Calculations on HF adsorbed on chlorinated m-HfO2(-111) (2.3 nm⁻² terminal Cl, 6.9 nm⁻² bridging Cl) (coverage 0.76 × 10¹⁴ cm⁻², molecular state) with ωB97M-V//r²SCAN+rVV10 (remark: not checked against measurements; at best metastable, as a reacted form is lower in r2SCAN+rVV10) yield an adsorption energy (negative if bound) of -0.34 eV. Calculations on ZrO2 (Pca2₁) doped with Ti at 6.25% of the cation sublattice ((111) layer under equibiaxial strain of +1%, one Zr30Ti2O64 special quasi-random cell, domain-wall-free switching through Pbcm with oxygen displaced across the cation layers) with LDA (remark: the same calculation in r2SCAN+rVV10 missed its lab check; real films switch at far lower fields) yield an intrinsic coercive field from the path's steepest slope (forward) of 14.1 MV/cm and an intrinsic coercive field from the path's steepest slope (backward) of 14.8 MV/cm. Calculations on interstitial hydrogen near the interface of a pseudomorphic Si0.75Ge0.25 layer on Si(001) (4.1 Å on the Si side of interface 1, coordinated by 2 Si at charge +1 and by 1 Si at charge -1) with r²SCAN (remark: one site in one model; a metastable level in HSE06; the same calculation in HSE06 missed its lab check) yield a transition level above valence band of Si0.75Ge0.25 (0/-1) of 0.26 eV. With LAK on r²SCAN geometries, we obtain for monoclinic β-Ga2O3 (C2/m) with 1.11% of the O atoms replaced by Cl (6.3×10²⁰ cm⁻³) (periodic array of neutral dopants, site beside 3 Ga (1 of them tetrahedral), at the undoped r2SCAN lattice, no spin-orbit coupling) (remark: not checked against measurements) a Fermi level above the conduction band edge of 0.817 eV. Calculations on a vacuum-separated ZrO2 (100) slab containing 5 cation planes and constructed from the non-centrosymmetric orthorhombic structure (space group Pca2_1) (bulk polarization along c, pristine surfaces) with HSE06 on r²SCAN+rVV10 geometries (remark: not checked against measurements; it may have no barrier to the lower form; only metastable; the k-mesh can miss a band edge) yield an ionisation energy (mean of both faces) of 8.30 eV, an electron affinity (mean of both faces) of 3.21 eV and a theoretical band gap (counting any surface states) of 5.1 eV. Calculations on the reaction Zn* + 2 F* + CO(g) → Zn vacancy + ZnF2(CO)(g) at a top Zn atom (originally bonded to 5 F) on ZnF2(110) facet (simulation cell with a 1.65 nm² cross-section parallel to the surface) with r²SCAN+rVV10 (remark: not checked against measurements) yield an overall reaction energy per atom removed of 3.75 eV. Calculations on Sn on Al's site in wurtzite AlN in P63mc (with the pure elements as reservoirs) with rev-vdW-DF2 with HSE06 band edges (remark: not checked against measurements) yield a formation energy with Fermi level in mid gap of 4.30 eV and a most stable charge with Fermi level in mid gap of 1 e. With r²SCAN+rVV10, we obtain for originally adsorbate-free NiSi(010) (space group setting Pnma, shortest cell edge b) after an uptake of 10.6 Br atoms/nm² (simulation cell with a 1.13 nm² cross-section parallel to the surface) (remark: a rebuilt layer, which a real surface needn't reach; from a provisional projection; the starting surface has a lower form) a mean ICOHP of the intact back bonds to Si before the modification (surface Ni bonded to 1 Br of the added atoms) of -2.11 eV and a mean ICOHP of the intact back bonds to Si after the modification (surface Ni bonded to 1 Br of the added atoms) of -2.24 eV. With ωB97M-V/C-PCM//B3LYP-D4, we obtain for the aqueous cleavage of the Si-N bond of Si(OH)2F-NHSiH3 (a cluster model of silicon nitride) by acid hydrolysis with H3O⁺ (3 further explicit waters, etchant at 1 mol/L, associative path) (remark: this method missed its lab check) a Gibbs energy of the product complex relative to the separated reactants (25 °C) of -36.6 kJ/mol. With HSE06 on r²SCAN+rVV10 geometries, we obtain for α-PbO2-type TiO2 with 5 Sn for Ti in 8 formula units (one quasi-random cell, stress-free, space group P1) (remark: not checked against measurements; the α-PbO2-type cell's phonons weren't tested) a theoretical band gap of 4.4 eV. Calculations on polar orthorhombic (Pca21) HfO2 with Y on 6.25% of the cation sites and compensating vacancies on 1.56% of the O sites (stress-free, one quasi-random Hf30Y2O63 cell) with LDA (remark: not checked against measurements) yield a mean optical permittivity of 5.09. With LAK on r²SCAN geometries, we obtain for a Ga atom (bonded to 4 O; 3.18 Å from the defect) at interstitial H (charge +1; as a hydroxyl; nearest metals Zn at 2.4 Å, In at 2.6 Å, In at 2.9 Å, In at 3.1 Å and Ga at 3.2 Å) in InGaZnO4 (amorphous, low density, 5.24 g/cm³) (remark: such values missed their lab check; a learned potential made the glass; the sign means little, as η is near 1) a quadrupole coupling C_Q of ⁷¹Ga of 13.8 MHz. Calculations on electron-impact dissociative attachment of Co(O)H gas forming CoO and H⁻ with PBE0-D3(BJ)//ωB97X-D3(BJ) (remark: not checked against measurements; the double hybrid and the other functionals disagree) yield a thermochemical threshold energy at 0 K of 1.88 eV. Calculations on the Σ11 (113) symmetric tilt grain boundary about the [1-10] axis in fluorite CoSi2, with W substituting for Co (solute concentration per unit boundary area: 1.07 nm⁻²) with r²SCAN + Landauer transport (remark: this method missed its lab check on pure metals' clean boundaries; may not be converged) yield a specific resistance added to the clean boundary's of -0.24 fΩ m², a specific resistance of 1.74 fΩ m², a mean electron reflection probability of 58.3 % and a Landauer conductance per area of 0.3342 ×10¹⁵ S/m². Calculations on the reaction IrCp(CO)2* → IrCp(CO)* + CO* on Al/Ir-terminated IrAl(110) with r²SCAN+rVV10//rev-vdW-DF2 (remark: this method puts whole depositions too far uphill) yield a reaction energy (each species adsorbed separately) of -0.66 eV. Calculations on the post-reaction complex of the ligand exchange InCl3 + Si2H6 → InHCl2 + SiH3SiH2Cl in the gas phase (multiplicity: singlet) with ωB97X-D3(BJ) yield a In-Cl distance (bond that the reaction breaks) of 2.69 Å, a In-Cl Mayer bond order (bond that the reaction breaks) of 0.31, a Si-H distance (bond that the reaction breaks) of 4.92 Å, a Si-H Mayer bond order (bond that the reaction breaks) of 0.00, a In-H distance (bond that the reaction forms) of 1.69 Å and a In-H Mayer bond order (bond that the reaction forms) of 0.95. Calculations on the decomposition of Si2H6* into SiH3SiH2* and H* over the Mo/Si-terminated (110) facet of MoSi2 in its tetragonal phase with optB88-vdW//rev-vdW-DF2 (remark: not checked against measurements; an adsorbate has partly split) yield a reaction energy (each species adsorbed separately) of -0.24 eV. With r²SCAN+rVV10, we obtain for the reaction O-H* + MoOCl4 → O-MoCl4(OH)* on 4H-SiC(0001) with 1 ML of OH (one atop each surface Si) (cell footprint 0.98 nm²) (remark: not checked against measurements; on the hexagonally stacked one of this polytype's two terraces) a reaction energy (from the separated reactants to the adsorbed products) of 0.69 eV. With r²SCAN ΔSCF, we obtain for an O atom (bonded to 1 Ta at 1.97 Å and 2 Hf at 2.02 to 2.32 Å; 2.1 Å into the amorphous HfO2 from the electrode's outer plane) in a stack of amorphous HfO2 film with TaN(001) top and bottom electrodes and 4.8 × 10¹⁴ cm⁻² of extra oxygen (remark: atoms' shifts narrowly missed their lab check; one small model of the interface; the stack has a lower, rebuilt form; the oxide's binding energies are probably too high) a core-level O 1s binding energy (from the Fermi level, calibrated to one measured line) of 530.61 eV. With HSE06, we obtain for intralayer S interstitial in free-standing monolayer 1T-PtS2 (remark: the same atoms are lower as another defect; the spin is unsure; such sites, shapes and spins missed their lab check) a net spin moment (charge +2) of 2 μB. Calculations on the reaction Mo(N(CH3)2)* → Mo* + N(CH3)2* on Mo(110) with rev-vdW-DF2 (remark: this method puts whole depositions too far uphill) yield a reaction energy (each species adsorbed separately) of -0.13 eV. With PBEsol on HSE06 geometries, we obtain for an Al_{Ti} center in rutile titanium dioxide in P42/mnm (charge 0, spin 1/2, about C1 symmetry, nucleus: O with 2 Ti at 1.89 to 1.98 Å and 1 Al at 1.94 Å, 2.69 Å from the atom with the most spin) an isotropic ¹⁷O hyperfine coupling a of -3.26 MHz, an axial ¹⁷O hyperfine coupling b (A∥ = a + 2b) of -5.96 MHz, a quadrupole coupling eQVzz/h of ¹⁷O of -1.53 MHz and a net spin on the atom (in its Voronoi cell) of 0.037 electrons. With PBEsol, we obtain for ZnO in the wurtzite structure ((0001) film, -2% biaxial strain, lowest-barrier unconstrained switching path found, 48 f.u.) (remark: not checked against measurements) a switching barrier of 70.3 meV per formula unit. With PBEsol on r²SCAN geometries, we obtain for Mo_i in amorphous Mo2C (initially placed in the largest voids and relaxed, averaged over sites) (remark: the same calculation in r2SCAN missed its lab check; a learned potential made the glass; other atoms move most in some hops; single hops understate the barrier to diffusion) a barrier of the easiest single hop of 2.63 eV and a solution energy at the easiest hop's saddle (against bulk Mo) of 3.44 eV.